DFT results

When TiPtSiGe (No. 26) (+1.5% isotropic strain within the (001) plane) is calculated with PBEsol (remark: doubtful: it relaxed to a cell whose proportions differ from the given one's by over 8%), the calculated band gap is 0.00 eV.
We ran CHGNet 0.3.0+D3(BJ) (machine-learned potential) on CdSnMgO₃ (No. 99) (6 GPa) and found that its volume is 12.5 Å³/atom.
When δ-AuSn (P63/mmc) is calculated with r2SCAN, the lowest optical phonon at the zone centre (negative if imaginary) is 49.05 cm⁻¹.
When a 2D sheet of WSe₂ (under an in-plane biaxial strain of -1%) is calculated with PBEsol, the electron affinity is 3.49 eV.
When ScY₂InO₆ (No. 146) is calculated with LDA, the mean electron mass is 0.49 m_e.
We ran PET-OMAD-S (machine-learned potential) on vacancy-ordered double perovskite Cs₂SnCl₆ (No. 225) (-3% biaxial strain in (110), no Poisson relaxation) and found that its lowest optical phonon at the zone centre (negative if imaginary) is 46.59 cm⁻¹.
We ran LDA on SrTiO3 (P63/mmc) (+3.6% biaxial strain in the (0001) plane, other dimensions held) and found that its calculated smallest direct gap is 1.592 eV. Measurements on unstrained SrTiO3 (cubic perovskite, Pm-3m) find a smallest direct gap of 3.75 eV.
We ran PBEsol on CdHg₂Te₃ (No. 44) (+2.4% isotropic strain within the (001) plane) and found that its longest distance from Cd to its first shell of neighbours is 2.829 Å and its strain normal to the (001) plane is -3.383 %.